r²SCAN+U predicts that LiUBrF4 in C2/m has a m* of holes at 2° from the c-axis of 25 m_e. DFT (r2SCAN) predicts that Zn2SnTa2O8 in C2/c has a m* of holes at 16° from the c-axis of 3.0 m_e, an effective hole mass along a direction tilted 16° from the normal to the b–c plane of 6.8 m_e and a mh* along b of 14 m_e. r²SCAN+U gives Mn2Ti3O8 in C2/m a mh* along b of 2.5 m_e and a m*h,a of 4.6 m_e. r²SCAN+rVV10 predicts that C4H5NO3 in P212121 has a m*h,a of 12 m_e, a mh* along b of 28 m_e and a c-axis hole mass mh,c of 32 m_e.